Calculated properties

Compound & Theory & Remark & Result \\
\hline
hexagonal CdSe(10$\bar{1}$0)/orthorhombic SrCaSi(001) interface & r2SCAN+rVV10 with HSE06 band edges & - & valence-band offset (CdSe minus SrCaSi) -1.61 eV; conduction-band offset (CdSe minus SrCaSi) -0.998 eV \\
C2/c Li3TaO4(001) on I-4 ZnIn2Se4(100) & r2SCAN+rVV10 with HSE06 band edges & - & valence-band offset (Li$_{3}$TaO$_{4}$ minus ZnIn$_{2}$Se$_{4}$) -0.619 eV; conduction-band offset (Li$_{3}$TaO$_{4}$ minus ZnIn$_{2}$Se$_{4}$) 3.72 eV \\
trigonal BaMg$_{2}$Bi$_{2}$(0001)/tetragonal BaTiO$_{3}$(100) interface & r2SCAN+rVV10 with HSE06 band edges & - & valence-band offset (BaMg$_{2}$Bi$_{2}$ minus BaTiO$_{3}$) 3.68 eV; conduction-band offset (BaMg$_{2}$Bi$_{2}$ minus BaTiO$_{3}$) 0.967 eV \\
F-43m GaP(110) on R-3 CaPdF6(01-12) & r2SCAN+rVV10 with HSE06 band edges & - & valence-band offset (GaP minus CaPdF$_{6}$) 3.65 eV; conduction-band offset (GaP minus CaPdF$_{6}$) 1.43 eV \\
tetragonal ZnSiAs$_{2}$(100)/cubic BaTe(100) interface & r2SCAN+rVV10 with HSE06 band edges & - & valence-band offset (ZnSiAs$_{2}$ minus BaTe) 0.381 eV; conduction-band offset (ZnSiAs$_{2}$ minus BaTe) 0.0316 eV \\
P31c Ge3N4(10-10) on P63mc InN(11-20) & r2SCAN+rVV10 with HSE06 band edges & - & valence-band offset (Ge$_{3}$N$_{4}$ minus InN) -0.485 eV; conduction-band offset (Ge$_{3}$N$_{4}$ minus InN) 2.65 eV \\
hexagonal ScAl$_{3}$C$_{3}$(0001)/cubic ZnFe$_{2}$O$_{4}$(111) interface & r2SCAN+rVV10 with HSE06 band edges & - & valence-band offset (ScAl$_{3}$C$_{3}$ minus ZnFe$_{2}$O$_{4}$) 1.47 eV; conduction-band offset (ScAl$_{3}$C$_{3}$ minus ZnFe$_{2}$O$_{4}$) -0.687 eV \\
Fm-3m NdN(100) on I-4 Cu2ZnSnS4(100) & r2SCAN+rVV10 with HSE06 band edges & 4f levels left out & valence-band offset (NdN minus Cu$_{2}$ZnSnS$_{4}$) -0.456 eV; conduction-band offset (NdN minus Cu$_{2}$ZnSnS$_{4}$) -1.29 eV \\